DFT results

Calculations on germanium dissolved at low concentration in alpha-diplatinum silicide with r²SCAN (remark: it replaces Si) yield a heat of solution at saturation of 0.05 eV and a change of volume of 3.4 Å³ per solute atom. With r2SCAN+rVV10, we obtain for aluminum dissolved at low concentration in hafnium tritelluride (#11) (remark: it replaces Hf) a heat of solution at saturation of 1.34 eV and a change of volume of 7.5 Å³ per solute atom. With r²SCAN, we obtain for calcium dissolved at low concentration in CsCl-type ruthenium monosilicide (remark: it replaces Si) a heat of solution at saturation of 1.25 eV and a change of volume of 7.9 Å³ per solute atom. With r²SCAN, we obtain for gold dissolved at low concentration in SrPdIn₂ (#63) (remark: it replaces Pd) a heat of solution at saturation of 0.07 eV and a change of volume of 4.7 Å³ per solute atom. With r²SCAN, we obtain for yttrium dissolved at low concentration in dinickel germanide (#62) (remark: it replaces Ge) a heat of solution at saturation of 2.75 eV and a change of volume of 12.3 Å³ per solute atom. Calculations on phosphorus dissolved at low concentration in Co₂FeSi (#225) with r²SCAN (remark: it replaces Si) yield a heat of solution at saturation of 0.75 eV, a change of volume of 0.2 Å³ per solute atom and a solute moment of 0.1 μB. With r²SCAN, we obtain for scandium dissolved at low concentration in iron disilicide (#123) (remark: it replaces Si) a heat of solution at saturation of 2.20 eV and a change of volume of 9.6 Å³ per solute atom. Calculations on palladium dissolved at low concentration in NiAs-type scandium monotelluride with r2SCAN+rVV10 (remark: it replaces Te) yield a heat of solution at saturation of 0.99 eV and a change of volume of -3.9 Å³ per solute atom.